Simulation summary

Crystal, Symmetry, System, Theory, Energy to create one selenium vacancy on a crystal facet [eV]
ThHf2Se6, P-31m, element: Se, r2SCAN+rVV10, 4.23
Th2HfSe6 (thorium hafnium selenide), "P-31m, trigonal", element: Se, r2SCAN+rVV10, 4.49